* VMoSe<sub>4</sub> in #187, under 6 GPa pressure: rev-vdW-DF2 cell parameter a 3.247 Å, unit cell dimension c 12.03 Å, theoretical density 6.997 g/cm^3, mean nearest-neighbor separation 2.486 Å, mean distance between the vanadium site and the 6 closest atoms 2.456 Å
* YLiS<sub>2</sub>O<sub>8</sub> in #38, under 10 GPa pressure: LDA cell parameter a 6.366 Å, b-axis lattice constant 6.489 Å, unit cell dimension c 5.895 Å, theoretical density 3.927 g/cm^3, mean nearest-neighbor separation 1.566 Å
* CaB<sub>2</sub>SnO<sub>6</sub> in #148, under 8 GPa pressure: PBE cell parameter a 4.852 Å, unit cell dimension c 15.70 Å, theoretical density 4.301 g/cm^3, mean nearest-neighbor separation 1.540 Å, shortest Ca–neighbor distance in the first coordination shell 2.322 Å, maximum first-shell Ca–neighbour separation r<sub>max</sub> 2.322 Å; vs expt.: CaB2SnO6 (R-3) at ambient pressure: a = 4.86, c = 15.95 Å; CaB2SnO6 (nordenskiöldine, R-3) at ambient pressure: density = 4.189 g/cm³ (X-ray density from cell)
* Nd<sub>2</sub>Mn<sub>12</sub>P<sub>7</sub> in #147: PBE cell parameter a 9.436 Å, unit cell dimension c 3.594 Å